Calculated properties

## one Au adatom on free-standing monolayer 1H-MoS2 with one Mo replaced by Re, at the highest point of the minimum-energy path through the sheet
r2SCAN+rVV10 results
shortest Au-Mo distance: 2.63 Å
deformation energy of the sheet: 7.11 eV